Computed values

compound; symmetry; method; incompressibility [GPa]
Hf2Ti2C3; C2/m; MACE-MPA-0 (machine-learned potential); 200